Computed values

Al$_{5}$GaAs$_{5}$P (space group Pm) | DFT (r2SCAN) (remark: doubtful: it includes the strain energy of another functional's geometry) | energy of mixing from GaAl5As6 and GaAl5P6 in the Pmm2 structure 1.069 meV/atom
beta-Sn, (1 1 0) slab, 10.3 Å film | DFT-PBEsol | density of states within about 0.2 eV of the Fermi level 0.621 states/eV per atom